Computed values

At the LAK on r2SCAN geometries level, a Zn atom (bonded to 5 O; to 4 O without the defect; 3.74 Å from the defect) at interstitial H (charge -1; as H on metal; nearest metals Zn at 1.6 Å, Zn at 1.7 Å, Zn at 2.0 Å, Zn at 2.7 Å and Zn at 3.4 Å) in amorphous ternary oxide containing gallium and zinc in a mole ratio of 1 to 2 (remark: such values missed their lab check; a learned potential made the glass; usually not the lowest form at this charge) shows a C_Q(⁶⁷Zn) of 10.4 MHz. According to LAK on r2SCAN geometries, a Zn atom (bonded to 3 O and 1 H; to 4 O without the defect; 1.69 Å from the defect) at an O vacancy holding two H (charge +2; as one H on metal and a hydroxyl; the missing O was bonded to 4 Zn; nearest metals Zn at 1.9 Å, Zn at 2.0 Å, Zn at 2.2 Å, Zn at 2.4 Å and Zn at 2.7 Å) in amorphous ternary oxide containing indium and zinc in a mole ratio of 1 to 5 (remark: such values missed their lab check; a learned potential made the glass) has a C_Q(⁶⁷Zn) of 8.9 MHz. According to DFT (r2SCAN), a Zn atom (bonded to 3 O and 1 H; to 4 O without the defect; 1.71 Å from the defect) at an O vacancy holding one H (charge +1; as H on metal; the missing O was bonded to 2 Ga and 1 Zn; nearest metals Ga at 1.7 Å, Zn at 1.8 Å, Ga at 3.0 Å, Zn at 3.3 Å and Ga at 3.5 Å) in amorphous Ga-Zn oxide (Ga:Zn = 2:1) (remark: such values missed their lab check; a learned potential made the glass) has a C_Q(⁶⁷Zn) of 13.9 MHz and an asymmetry parameter of the nuclear quadrupole interaction of 0.74. According to HSE06 on r2SCAN geometries, a Zn atom (neighbours O at 1.89, 1.94 and 2.07 Å; H at 1.66 Å; nearest metal Zn at 2.73 Å; 1.66 Å from the defect) at an O vacancy holding one H (charge +1; as H on metal; the missing O was bonded to 4 Zn; nearest metals Zn at 1.9 Å, Zn at 2.0 Å, Zn at 2.0 Å, Zn at 2.4 Å and Zn at 3.1 Å) in amorphous ternary oxide containing gallium and zinc in a mole ratio of 1 to 5 (remark: such values missed their lab check; a learned potential made the glass) has a C_Q(⁶⁷Zn) of 22.2 MHz and an asymmetry parameter of the nuclear quadrupole interaction of 0.87. According to DFT (r2SCAN), a Zn atom (bonded to 4 O; 3.05 Å from the defect) at an O vacancy holding one H (charge -1; as H on metal; the missing O was bonded to 2 In and 2 Zn; nearest metals In at 1.9 Å, Zn at 2.1 Å, Zn at 2.1 Å, In at 2.2 Å and Zn at 3.5 Å) in amorphous ternary oxide containing indium and zinc in a mole ratio of 1 to 2 (remark: such values missed their lab check; a learned potential made the glass; it may ionize in a larger cell; metals trap two of the electrons, and in HSE06 such forms are almost never as stable as charge +1) has a C_Q(⁶⁷Zn) of 24.6 MHz and an asymmetry parameter of the nuclear quadrupole interaction of 0.60. At the LAK on r2SCAN geometries level, a Zn atom (bonded to 4 O at 1.91 to 2.08 Å) in amorphous ternary oxide containing gallium and zinc in a mole ratio of 1 to 1 (sample 4, generated by quenching, no defect introduced) (remark: such values missed their lab check; a learned potential made the glass) shows a C_Q(⁶⁷Zn) of 23.0 MHz. According to LAK on r2SCAN geometries, a Zn atom (bonded to 4 O; 3.54 Å from the defect) at interstitial H (charge -1; as H on metal; nearest metals Zn at 1.6 Å, In at 1.9 Å, Zn at 2.4 Å, Zn at 3.1 Å and Zn at 3.4 Å) in amorphous ternary oxide containing indium and zinc in a mole ratio of 1 to 3 (remark: such values missed their lab check; a learned potential made the glass; usually not the lowest form at this charge) has a C_Q(⁶⁷Zn) of 28.0 MHz. At the HSE06 on r2SCAN geometries level, a Zn atom (neighbours O at 1.93, 1.95, 2.08, 2.20 and 2.39 Å; nearest metal Zn at 2.95 Å; 2.58 Å from the defect) at interstitial H (charge +1; as a hydroxyl; nearest metals Zn at 2.6 Å, Ga at 2.8 Å, In at 2.8 Å, In at 2.8 Å and Ga at 2.9 Å) in amorphous 2:1:3 indium-gallium-zinc oxide (remark: such values missed their lab check; a learned potential made the glass; includes a lasting rearrangement of the glass; the sign means little, as η is near 1) shows a C_Q(⁶⁷Zn) of -21.8 MHz and an asymmetry parameter of the nuclear quadrupole interaction of 0.91. According to LAK on r2SCAN geometries, a Zn atom (neighbours O at 1.97, 2.00 and 2.15 Å; H at 1.60 Å; nearest metal Zn at 2.77 Å; 1.6 Å from the defect) at interstitial H (charge -1; as H on metal; nearest metals Zn at 1.6 Å, Zn at 1.7 Å, In at 3.1 Å, In at 3.4 Å and Zn at 3.4 Å) in amorphous 5:1:6 indium-gallium-zinc oxide (remark: such values missed their lab check; a learned potential made the glass; usually not the lowest form at this charge; includes a lasting rearrangement of the glass; the sign means little, as η is near 1) has a C_Q(⁶⁷Zn) of 26.5 MHz and an asymmetry parameter of the nuclear quadrupole interaction of 0.97. At the r2SCAN with semicore states level, a Zn atom (bonded to 4 O at 1.95 to 2.05 Å) in amorphous In-Ga-Zn oxide (In:Ga:Zn = 1:3:6) (defect-free, quenched sample 7) (remark: such values missed their lab check; a learned potential made the glass) shows a C_Q(⁶⁷Zn) of 19.9 MHz.